First-principles data

r²SCAN run on wurtzite GaN (P63mc), P on N's site next to a vacancy of N, charge +3, atom: Ga with 2 N at 1.85 Å and 1 P at 2.17 Å, 2.2 Å from the defect finished: QTAIM atomic charge of Ga in the ground state = 1.26 e, Ga Bader charge variation ΔQ with respect to the perfect lattice = -0.35 e
r²SCAN run on β-gallium sesquioxide, Sn_{Ga}–Oᵢ center, charge -1, on the O site with 3 Ga at 1.84 to 1.94 Å and the Ga site with 6 O at 1.94 to 2.07 Å, atom: Ga with 5 O at 1.86 to 1.96 Å, 2.0 Å from the defect finished: QTAIM atomic charge of Ga in the ground state = 1.95 e, Ga Bader charge variation ΔQ with respect to the perfect lattice = 0.04 e
r²SCAN run on Ga dissolved interstitially in a-SiCN:H with 39% H, 0 charge state, average over supercells (remark: the glass is a bond-switching model) finished: Ga Bader charge, initial configuration of migration = 0.84 e, total spin moment at the initial state (IS) of the hop = 1 Bohr magnetons, first-neighbor distance of Ga at the starting point of the migration path = 1.70 Å, distortion energy of the amorphous matrix in the initial state of migration = 4.12 eV
r²SCAN run on orthorhombic NiSi (nickel monosilicide) (Pnma, #62), vacancy-mediated gallium diffusion, Si-site species + V_Si pair, cell setting with b < a < c finished: Q_Bader(Ga), lowest-energy state = 0.44 e, μ(Ga) in the lowest-energy state = 0.0 Bohr magnetons, ground-state relaxation volume = -2.8 Å^3, shortest Ga–Ni interatomic distance in the most stable configuration = 2.33 Å, shortest Ga–Si interatomic distance in the most stable configuration = 2.60 Å
r2SCAN on r2SCAN+rVV10 geometries run on clean Ir(111), Ga atom (bonded to 3 C) of intact adsorbed GaMe3, at a coverage of 0.98/nm² (remark: at best metastable, as a reacted form is lower) finished: atoms-in-molecules (AIM) charge on Ga in the ground state = 1.25 e
r2SCAN on r2SCAN+rVV10 geometries run on bare GaAs(110), surface Ga atom (bonded to 3 As, and to Cl of the adsorbate; 0.2 Å below the adsorbate-free surface's top heavy atom) beside reacted SiCl4 (split into Cl3Si (on As) and Cl (on Ga)), coverage 0.74 per nm² (remark: other products may be lower) finished: atoms-in-molecules (AIM) charge on Ga in the ground state = 0.94 e, Bader atomic charge q(Ga) in the core-hole final state, hole charge counted = 0.94 e
r2SCAN on r2SCAN+rVV10 geometries run on amorphous Al2O3 with 7.2 OH per nm², Ga atom (bonded to 3 C, and to O of the surface) of intact adsorbed GaMe3, coverage 0.90 per nm² (remark: one small patch, and a learned potential made the glass; the surface is metastable, as it has a lower form; a bond of the surface opens) finished: atoms-in-molecules (AIM) charge on Ga in the ground state = 1.37 e, Bader atomic charge q(Ga) in the core-hole final state, hole charge counted = 1.65 e, number of electrons gained by the adsorbate on core-hole formation from Bader analysis, which overestimates the charge transfer = 0.13
r²SCAN run on monoclinic InGaZnO₄ (indium gallium zinc oxide) (P2/m, #10), Ga_{Zn}–Li_{Zn} center, Ga and Zn ordered in rows, charge 0, atom: Ga with 5 O at 1.88 to 2.13 Å, part of the defect finished: QTAIM atomic charge of Ga in the ground state = 1.94 e, Ga Bader charge variation ΔQ with respect to the perfect lattice = 0.01 e
r²SCAN run on gallium interstitial in amorphous SiBCN with 8% hydrogen, charge +1 e, most stable site in each amorphous cell, cell-averaged (remark: the glass is a bond-switching model; the guest binds to a flaw of the glass in some cells) finished: net Bader charge of Ga = 0.99 e, net magnetic moment (spin) = 0 Bohr magnetons
r2SCAN+rVV10 run on one Ga atom on free-standing monolayer 1T-HfSe2 with one Se vacancy in the upper face, where it lands from above finished: net Bader charge of Ga = 0.18 e, nearest-neighbor Ga–Se distance = 2.80 Å, nearest-neighbor Ga–Hf distance = 3.14 Å
r²SCAN run on zinc-blende GaP (F-43m), interstitial H, charge -1 finished: Bader partial charge q on one gallium atom lying 1.7 Å from the defect center = 0.88 e, ⟨q_Bader⟩ over 3 Ga atoms at 2.4 Å from the defect centre = 0.83 e, ⟨q_Bader⟩ over 6 P atoms at 2.8 Å from the defect centre = -0.79 e, Bader partial charge q on one phosphorus atom lying 4.4 Å from the defect center = -0.79 e, ⟨q_Bader⟩ over 4 Ga atoms at 4.5 Å from the defect centre = 0.80 e
r2SCAN (VASP) run on SiC (F-43m), Ga on Si's site at the intrinsic stacking fault on (111), charge -1 finished: gallium Bader net charge at the nearest site to the fault plane = 1.3 e, minimum Ga–C separation for the site nearest the fault plane = 2.000 Å, Ga off-site displacement (site nearest the fault plane) = 0.01 Å, Bader charge on Ga in the bulk-like region far from the fault = 1.3 e, distance from Ga to its nearest C neighbor in the bulk-like region far from the fault = 1.995 Å, off-site shift Δr(Ga) at a site remote from the fault = 0.00 Å
r2SCAN (VASP) run on cubic Ge (germanium) (Fd-3m, #227), Ga_Ge at the (111) intrinsic stacking fault, defect charge 0, associated charge carrier included, high-doping limit finished: gallium Bader net charge at the nearest site to the fault plane = 0.3 e, minimum Ga–Ge separation for the site nearest the fault plane = 2.439 Å, Ga off-site displacement (site nearest the fault plane) = 0.01 Å, Bader charge on Ga in the bulk-like region far from the fault = 0.3 e, distance from Ga to its nearest Ge neighbor in the bulk-like region far from the fault = 2.430 Å, off-site shift Δr(Ga) at a site remote from the fault = 0.00 Å
r²SCAN run on CuAu-I ordered In₀.₅Ga₀.₅As, Vac_{As}–Vac_{Ga} center, In and Ga in alternate (001) planes (the real alloy is mostly random), charge 0, atom: Ga with 3 As at 2.41 Å, 3.1 Å from the defect finished: QTAIM atomic charge of Ga in the ground state = 0.61 e, Ga Bader charge variation ΔQ with respect to the perfect lattice = -0.07 e
r2SCAN on r2SCAN+rVV10 geometries run on Si(100)-(2×1), with one F on each dimer atom, Ga atom (in C4H10Ga; bonded to 2 C, and to F of the surface) of reacted GaEt3 (split into C4H10FGa (with F from the slab, with no bond to the surface) and C2H5 (on Si)), coverage 0.85 per nm² (remark: other products may be lower) finished: atoms-in-molecules (AIM) charge on Ga in the ground state = 1.45 e, Bader atomic charge q(Ga) in the core-hole final state, hole charge counted = 1.75 e, number of electrons gained by the adsorbate on core-hole formation from Bader analysis, which overestimates the charge transfer = 0.20
r2SCAN+rVV10 run on one Ga adatom on free-standing monolayer 1H-MoS₂ with a 21.8° pentagon/heptagon tilt grain boundary (Mo-Mo bonded), relaxed adsorption geometry finished: net Bader charge of Ga = 0.55 e, nearest-neighbor Ga–S distance = 2.81 Å, nearest-neighbor Ga–Mo distance = 3.12 Å